Computed values

## Pt2BaP2 (P4/nmm)
DFT (r2SCAN) results
resistivity–mean free path product along the worst axis: 56.2 ×10⁻¹⁶ Ω m²

## Ti6Ba2O11N2 (Cm)
r2SCAN shifted to the HSE06 gap results
refractive index n_a at 589 nm: 2.33
refractive index n for 589 nm light polarised normal to (001): 2.47
refractive index n_b at 589 nm: 2.51

## Ti4InGaN2 (P-6m2)
DFT (r2SCAN) results
distance between the nearest titanium and nitrogen atoms: 2.08 angstrom
distance between the nearest titanium and gallium atoms: 2.77 angstrom
distance between the nearest titanium and indium atoms: 2.97 angstrom

## TiLu2O5 (C2/c)
DFT (r2SCAN) results
average electron effective mass: 4.40 mₑ